{"compound": "a-GaZnO (Ga:Zn = 1:1)", "system": "O atom (bonded to 1 Ga and 2 Zn; 3.11 Å from the defect) at an O vacancy with one H 4.0 Å away (charge -1; as H on metal; the missing O was bonded to 2 Ga and 2 Zn; the metals nearest to the vacant site are Ga at 1.3 Å, Zn at 1.8 Å, Zn at 2.1 Å, Zn at 3.2 Å and Zn at 3.4 Å)", "method": "DFT-r2SCAN", "remark": "such values missed their lab check; a learned potential made the glass; metals trap two of the electrons", "quadrupole coupling C_Q of ¹⁷O [MHz]": 4.64, "field-gradient asymmetry η": 0.84}
{"compound": "amorphous mixed oxide of indium, gallium and zinc in the atomic proportions 3:2:1", "system": "O atom (neighbours Ga at 1.88 Å (which has 4 O), Ga at 1.90 Å (5 O), In at 2.41 Å (6 O), In at 2.43 Å (5 O); 2.47 Å from the defect) at interstitial H (charge -1; as H on metal; nearest metals In at 1.8 Å, Ga at 1.9 Å, Ga at 2.3 Å, In at 2.6 Å and Ga at 3.7 Å)", "method": "LAK on r2SCAN geometries", "remark": "such values missed their lab check; a learned potential made the glass; usually not the lowest form at this charge; includes a lasting rearrangement of the glass", "quadrupole coupling C_Q of ¹⁷O [MHz]": 3.33, "field-gradient asymmetry η": 0.24}
{"compound": "a-InZnO (In:Zn = 1:2)", "system": "O atom (bonded to 2 In and 2 Zn; 2.48 Å from the defect) at an O vacancy holding one H (charge -1; as H on metal; the missing O was bonded to 1 In and 3 Zn; nearest metals Zn at 1.9 Å, Zn at 2.1 Å, In at 2.3 Å, Zn at 2.4 Å and Zn at 2.8 Å)", "method": "HSE06 on r2SCAN geometries", "remark": "such values missed their lab check; a learned potential made the glass; it may ionize in a larger cell; metals trap two of the electrons, and in HSE06 such forms are almost never as stable as charge +1; the sign means little, as η is near 1", "quadrupole coupling C_Q of ¹⁷O [MHz]": 2.00}
{"compound": "a-InZnO (In:Zn = 5:1)", "system": "O atom (bonded to 3 In; 2.75 Å from the defect) at interstitial H (charge -1; as a hydroxyl; nearest metals Zn at 2.6 Å, In at 2.6 Å, In at 2.7 Å, In at 2.8 Å and In at 2.8 Å)", "method": "DFT-r2SCAN", "remark": "such values missed their lab check; a learned potential made the glass; it may ionize in a larger cell; metals trap two of the electrons, and in HSE06 such forms are almost never as stable as charge +1; includes a lasting rearrangement of the glass", "quadrupole coupling C_Q of ¹⁷O [MHz]": 4.15, "field-gradient asymmetry η": 0.85}
{"compound": "a-InGaO (In:Ga = 1:5)", "system": "O atom (bonded to 1 In and 2 Ga at 1.81 to 2.20 Å), quenched structure 8, no defects", "method": "LAK on r2SCAN geometries", "remark": "such values missed their lab check; a learned potential made the glass", "quadrupole coupling C_Q of ¹⁷O [MHz]": 4.64}
{"compound": "amorphous In-Ga-Zn oxide (In:Ga:Zn = 2:3:1)", "system": "O atom (bonded to 3 Ga; 3.34 Å from the defect) at interstitial H (charge -1; as a hydroxyl; nearest metals Ga at 2.4 Å, Ga at 2.5 Å, In at 2.6 Å, Ga at 2.8 Å and In at 3.2 Å)", "method": "LAK on r2SCAN geometries", "remark": "such values missed their lab check; a learned potential made the glass; the structure isn't a minimum in HSE06; metals trap two of the electrons, and in HSE06 such forms are almost never as stable as charge +1", "quadrupole coupling C_Q of ¹⁷O [MHz]": 5.72}
{"compound": "am-Ga2O3", "system": "O atom (neighbours Ga at 1.82 Å (which has 4 O), Ga at 1.86 Å (4 O), Ga at 1.95 Å (6 O); 3.97 Å from the defect) at interstitial H (charge -1; as H on metal; nearest metals Ga at 1.5 Å, Ga at 2.5 Å, Ga at 2.8 Å, Ga at 3.2 Å and Ga at 3.4 Å)", "method": "HSE06 on r2SCAN geometries", "remark": "such values missed their lab check; a learned potential made the glass; usually not the lowest form at this charge", "quadrupole coupling C_Q of ¹⁷O [MHz]": 5.85, "field-gradient asymmetry η": 0.40}
{"compound": "a-GaZnO (Ga:Zn = 5:1)", "system": "O atom (bonded to 1 Ga and 2 Zn; 3.96 Å from the defect) at interstitial H (charge -1; as H on metal; nearest metals Ga at 1.5 Å, Ga at 2.4 Å, Ga at 2.6 Å, Ga at 3.0 Å and Ga at 3.1 Å)", "method": "LAK on r2SCAN geometries", "remark": "such values missed their lab check; a learned potential made the glass; usually not the lowest form at this charge", "quadrupole coupling C_Q of ¹⁷O [MHz]": 4.44}
{"compound": "a-InZnO (In:Zn = 1:3)", "system": "O atom (bonded to 4 Zn at 1.95 to 2.02 Å), quenched structure 5, no defects", "method": "r2SCAN with semicore states", "remark": "such values missed their lab check; a learned potential made the glass", "quadrupole coupling C_Q of ¹⁷O [MHz]": -2.32}
{"compound": "a-GaZnO (Ga:Zn = 1:5)", "system": "O atom (bonded to 1 Ga and 3 Zn; 3.90 Å from the defect) at interstitial H (charge -1; as a hydroxyl; nearest metals Zn at 2.5 Å, Zn at 2.5 Å, Zn at 2.6 Å, Zn at 2.6 Å and Zn at 2.9 Å)", "method": "HSE06 on r2SCAN geometries", "remark": "such values missed their lab check; a learned potential made the glass; it may ionize in a larger cell; metals trap two of the electrons, and in HSE06 such forms are almost never as stable as charge +1; includes a lasting rearrangement of the glass", "quadrupole coupling C_Q of ¹⁷O [MHz]": -2.82}
{"compound": "a-InZnO (In:Zn = 2:1)", "system": "O atom (bonded to 2 In and 2 Zn; 2.93 Å from the defect) at interstitial H (charge +1; as a hydroxyl; nearest metals Zn at 2.3 Å, Zn at 2.4 Å, In at 2.7 Å, Zn at 2.9 Å and In at 2.9 Å)", "method": "DFT-r2SCAN", "remark": "such values missed their lab check; a learned potential made the glass", "quadrupole coupling C_Q of ¹⁷O [MHz]": 2.93, "field-gradient asymmetry η": 0.30}
{"compound": "a-InGaO (In:Ga = 2:1)", "system": "O atom (bonded to 3 In and 1 Ga; 3.79 Å from the defect) (the lower in coupling of 2 such) at interstitial H (charge +1; as a hydroxyl; nearest metals In at 2.5 Å, In at 2.6 Å, In at 2.8 Å, Ga at 2.8 Å and In at 3.1 Å)", "method": "HSE06 on r2SCAN geometries", "remark": "such values missed their lab check; a learned potential made the glass; the sign means little, as η is near 1", "quadrupole coupling C_Q of ¹⁷O [MHz]": -1.85}
{"compound": "a-GaZnO (Ga:Zn = 2:1)", "system": "O atom (bonded to 2 Ga and 2 Zn; 3.87 Å from the defect) at interstitial H (charge +1; as a hydroxyl; nearest metals Ga at 2.3 Å, Ga at 2.6 Å, Ga at 2.7 Å, Ga at 3.1 Å and Ga at 3.3 Å)", "method": "LAK on r2SCAN geometries", "remark": "such values missed their lab check; a learned potential made the glass; includes a lasting rearrangement of the glass", "quadrupole coupling C_Q of ¹⁷O [MHz]": 3.29}
{"compound": "amorphous mixed oxide of indium, gallium and zinc in the atomic proportions 10:1:1", "system": "O atom (bonded to 3 In; 2.82 Å from the defect) at an O vacancy (charge +2; the missing O was bonded to 3 In and 1 Ga; nearest metals Ga at 2.2 Å, In at 2.3 Å, In at 2.8 Å and Ga at 3.9 Å)", "method": "HSE06 on r2SCAN geometries", "remark": "such values missed their lab check; a learned potential made the glass; includes a lasting rearrangement of the glass", "quadrupole coupling C_Q of ¹⁷O [MHz]": -4.95}
{"compound": "a-InZnO (In:Zn = 1:5)", "system": "O atom (bonded to 4 Zn at 1.96 to 2.09 Å), quenched structure 6, no defects", "method": "r2SCAN with semicore states", "remark": "such values missed their lab check; a learned potential made the glass", "quadrupole coupling C_Q of ¹⁷O [MHz]": 2.32}
{"compound": "amorphous In-Ga oxide (In:Ga = 1:1)", "system": "O atom (bonded to 1 In and 2 Ga at 1.89 to 2.10 Å), defect-free, quenched sample 6", "method": "r2SCAN with semicore states", "remark": "such values missed their lab check; a learned potential made the glass", "quadrupole coupling C_Q of ¹⁷O [MHz]": 5.94}
{"compound": "amorphous In-Ga oxide (In:Ga = 1:2)", "system": "O atom (bonded to 3 In; 3.33 Å from the defect) at an O vacancy holding two H (charge 0; as two H on metals; the missing O was bonded to 1 In and 2 Ga; nearest metals Ga at 2.0 Å, Ga at 2.2 Å, In at 2.3 Å, Ga at 2.8 Å and Ga at 3.5 Å)", "method": "HSE06 on r2SCAN geometries", "remark": "such values missed their lab check; a learned potential made the glass", "quadrupole coupling C_Q of ¹⁷O [MHz]": 5.19}
{"compound": "amorphous In-Ga-Zn oxide (In:Ga:Zn = 3:1:1)", "system": "O atom (bonded to 2 In and 2 Zn at 1.93 to 2.16 Å), defect-free, quenched sample 8", "method": "r2SCAN with semicore states", "remark": "such values missed their lab check; a learned potential made the glass", "quadrupole coupling C_Q of ¹⁷O [MHz]": 2.27}
{"compound": "amorphous mixed oxide of indium, gallium and zinc in the atomic proportions 2:1:3", "system": "O atom (bonded to 2 Ga and 1 Zn; to 1 Ga and 2 Zn without the defect; 2.25 Å from the defect) at an O vacancy (charge +2; the missing O was bonded to 2 Ga and 2 Zn; nearest metals Ga at 1.9 Å, Zn at 2.4 Å, Ga at 2.4 Å, Zn at 2.5 Å and Zn at 3.6 Å)", "method": "HSE06 on r2SCAN geometries", "remark": "such values missed their lab check; a learned potential made the glass; includes a lasting rearrangement of the glass", "quadrupole coupling C_Q of ¹⁷O [MHz]": 5.60}
{"compound": "amorphous In-Zn oxide (In:Zn = 1:1)", "system": "O atom (bonded to 4 In at 2.14 to 2.39 Å), defect-free, quenched sample 7", "method": "r2SCAN with semicore states", "remark": "such values missed their lab check; a learned potential made the glass", "quadrupole coupling C_Q of ¹⁷O [MHz]": 2.25}
{"compound": "amorphous mixed oxide of indium, gallium and zinc in the atomic proportions 1:4:1", "system": "O atom (bonded to 2 In and 2 Ga; 3.28 Å from the defect) at interstitial H (charge -1; as H on metal; nearest metals Ga at 1.6 Å, Zn at 2.7 Å, Ga at 3.1 Å, Ga at 3.2 Å and Zn at 3.3 Å)", "method": "HSE06 on r2SCAN geometries", "remark": "such values missed their lab check; a learned potential made the glass; usually not the lowest form at this charge", "quadrupole coupling C_Q of ¹⁷O [MHz]": -3.16}
{"compound": "amorphous In-Ga oxide (In:Ga = 3:1)", "system": "O atom (bonded to 4 In; 3.46 Å from the defect) at an O vacancy holding one H (charge +1; as H on metal; the missing O was bonded to 4 In; nearest metals In at 1.9 Å, In at 2.3 Å, In at 2.6 Å, In at 2.8 Å and In at 3.3 Å)", "method": "LAK on r2SCAN geometries", "remark": "such values missed their lab check; a learned potential made the glass", "quadrupole coupling C_Q of ¹⁷O [MHz]": 2.45}
{"compound": "amorphous mixed oxide of indium, gallium and zinc in the atomic proportions 4:1:1", "system": "O atom (bonded to 4 In; 2.88 Å from the defect) at an O vacancy (charge +2; the missing O was bonded to 4 In; nearest metals In at 2.0 Å, In at 2.6 Å, In at 2.6 Å, In at 2.7 Å and In at 3.6 Å)", "method": "LAK on r2SCAN geometries", "remark": "such values missed their lab check; a learned potential made the glass; includes a lasting rearrangement of the glass", "quadrupole coupling C_Q of ¹⁷O [MHz]": -3.66}
{"compound": "a-InGaZnO4 (low density, 5.53 g/cc)", "system": "O atom (bonded to 1 In, 1 Ga and 1 Zn; 2.59 Å from the defect) at an O vacancy holding one H (charge -1; as H on metal; the missing O was bonded to 1 Ga and 2 Zn; nearest metals Zn at 1.2 Å, Zn at 1.8 Å, Ga at 1.9 Å, Zn at 3.3 Å and Ga at 3.8 Å)", "method": "DFT-r2SCAN", "remark": "such values missed their lab check; a learned potential made the glass; it may ionize in a larger cell; metals trap two of the electrons, and in HSE06 such forms are almost never as stable as charge +1", "quadrupole coupling C_Q of ¹⁷O [MHz]": 4.78, "field-gradient asymmetry η": 0.48}
{"compound": "amorphous mixed oxide of indium, gallium and zinc in the atomic proportions 5:1:6", "system": "O atom (bonded to 2 In and 2 Zn at 1.95 to 2.31 Å), quenched structure 6, no defects", "method": "r2SCAN with semicore states", "remark": "such values missed their lab check; a learned potential made the glass", "quadrupole coupling C_Q of ¹⁷O [MHz]": -2.92}
{"compound": "amorphous mixed oxide of indium, gallium and zinc in the atomic proportions 1:3:6", "system": "O atom (bonded to 2 Ga and 1 Zn; 2.86 Å from the defect) at an O vacancy holding two H (charge 0; as two H on metals; the missing O was bonded to 1 Ga and 3 Zn; nearest metals Ga at 1.6 Å, Zn at 2.1 Å, Zn at 2.2 Å, Zn at 2.7 Å and Zn at 3.4 Å)", "method": "DFT-r2SCAN", "remark": "such values missed their lab check; a learned potential made the glass", "quadrupole coupling C_Q of ¹⁷O [MHz]": 4.25, "field-gradient asymmetry η": 0.74}
{"compound": "a-GaZnO (Ga:Zn = 1:2)", "system": "O atom (bonded to 1 Ga and 2 Zn at 1.85 to 1.93 Å), quenched structure 7, no defects", "method": "LAK on r2SCAN geometries", "remark": "such values missed their lab check; a learned potential made the glass", "quadrupole coupling C_Q of ¹⁷O [MHz]": 4.52}